We ran PBEsol on ScAl4P3Se3 in Pmm2 and found that its transverse speed of sound in a polycrystal is 2.384 km/s and its elastic Debye temperature is 278.5 K.
When Ni2Co2Fe3Mn in C222 is calculated with MEAM (force field), the transverse speed of sound in a polycrystal is 2.827 km/s and the elastic Debye temperature is 419.0 K.
We ran PET-MAD-S 1.6 (machine-learned potential) on ZnCu2GeSe2STe in P1 and found that its transverse speed of sound in a polycrystal is 2.269 km/s and its elastic Debye temperature is 268.6 K.
We ran PBEsol on Rh2CaO6 in P-31m and found that its transverse speed of sound in a polycrystal is 2.880 km/s and its elastic Debye temperature is 415.2 K.
We ran HSE06 on SrBiS2Cl in C2/m and found that its transverse speed of sound in a polycrystal is 1.396 km/s and its elastic Debye temperature is 150.7 K.
We ran PBEsol on Cd4STe3 in Pmm2 and found that its transverse speed of sound in a polycrystal is 1.609 km/s and its elastic Debye temperature is 170.5 K.
When Sc2Se3 in C2/m is calculated with PBEsol, the transverse speed of sound in a polycrystal is 2.434 km/s and the elastic Debye temperature is 282.7 K.
When MoLuN3 in Ama2 is calculated with PBEsol, the transverse speed of sound in a polycrystal is 2.941 km/s and the elastic Debye temperature is 407.8 K.
When In3Y2SbTe6 in Cm is calculated with PBEsol, the transverse speed of sound in a polycrystal is 1.659 km/s and the elastic Debye temperature is 172.7 K.
We ran PBEsol on Al2GaB2P5 in R3m and found that its transverse speed of sound in a polycrystal is 4.552 km/s and its elastic Debye temperature is 588.9 K.
We ran HSE06 on AgNa2RbSO in Pmn21 and found that its transverse speed of sound in a polycrystal is 1.796 km/s and its elastic Debye temperature is 205.9 K.
We ran PET-OMAD-S (machine-learned potential) on SrBa3Cl4Br4 in I4mm and found that its transverse speed of sound in a polycrystal is 1.636 km/s and its elastic Debye temperature is 170.3 K.
When PbSi5C6 in Pmm2 is calculated with PBEsol, the transverse speed of sound in a polycrystal is 5.491 km/s and the elastic Debye temperature is 801.9 K.
We ran PBEsol on InSnRbF6 in P1 and found that its transverse speed of sound in a polycrystal is 1.424 km/s and its elastic Debye temperature is 179.1 K.
When SrBa3I4Br4 in Pm is calculated with PET-OMat-S (machine-learned potential), the transverse speed of sound in a polycrystal is 1.470 km/s and the elastic Debye temperature is 145.9 K.
When GaVZr2N in Cmc21 is calculated with PET-OMat-S (machine-learned potential), the transverse speed of sound in a polycrystal is 3.489 km/s and the elastic Debye temperature is 463.5 K.
When Au2K2SeS in Pmc21 is calculated with PET-MAD-S 1.6 (machine-learned potential), the transverse speed of sound in a polycrystal is 0.982 km/s and the elastic Debye temperature is 103.0 K.
We ran MACE-MPA-0 (machine-learned potential) on Cu3K2RbAsP in R3m and found that its transverse speed of sound in a polycrystal is 1.662 km/s and its elastic Debye temperature is 187.8 K.
When TaK3S2Se2 in Fmm2 is calculated with PBEsol, the transverse speed of sound in a polycrystal is 1.377 km/s and the elastic Debye temperature is 147.6 K.
When Sr4S3O in C2/m is calculated with PBEsol, the transverse speed of sound in a polycrystal is 2.539 km/s and the elastic Debye temperature is 292.7 K.
We ran PET-OMAD-S (machine-learned potential) on Ga3Mo3Nb3Ti2Sc in Cmm2 and found that its transverse speed of sound in a polycrystal is 2.838 km/s and its elastic Debye temperature is 373.9 K.
When CoFeB in Ima2 is calculated with MACE-MPA-0 (machine-learned potential), the transverse speed of sound in a polycrystal is 4.360 km/s and the elastic Debye temperature is 697.5 K.
We ran MACE-MPA-0 (machine-learned potential) on SnPb2MgSe3S in Pm and found that its transverse speed of sound in a polycrystal is 1.481 km/s and its elastic Debye temperature is 164.9 K.
We ran PET-OMat-S (machine-learned potential) on CoPt5Ni2 in I4/mmm and found that its transverse speed of sound in a polycrystal is 2.243 km/s and its elastic Debye temperature is 310.2 K.
When Hg2Zn2SSe2Te in Pmm2 is calculated with PET-OMAD-S (machine-learned potential), the transverse speed of sound in a polycrystal is 1.690 km/s and the elastic Debye temperature is 191.2 K.
When Sn5SrTe6 in C2/m is calculated with PBEsol, the transverse speed of sound in a polycrystal is 2.015 km/s and the elastic Debye temperature is 209.8 K.
We ran HSE06 on AlNi2Pd in P4/mmm and found that its transverse speed of sound in a polycrystal is 2.799 km/s and its elastic Debye temperature is 399.6 K.
We ran LDA on Zn2BeS3 in Imm2 and found that its transverse speed of sound in a polycrystal is 3.422 km/s and its elastic Debye temperature is 443.1 K.
When W3CrV8 in C2/m is calculated with MACE-MPA-0 (machine-learned potential), the transverse speed of sound in a polycrystal is 2.480 km/s and the elastic Debye temperature is 344.6 K.
We ran HSE06 on SnCsH2Br in Cm and found that its transverse speed of sound in a polycrystal is 0.997 km/s and its elastic Debye temperature is 106.0 K.
When AlInS2 in Cm is calculated with LDA, the transverse speed of sound in a polycrystal is 2.211 km/s and the elastic Debye temperature is 258.8 K.
We ran PBEsol on InLaSe3 in P21/m and found that its transverse speed of sound in a polycrystal is 1.442 km/s and its elastic Debye temperature is 158.1 K.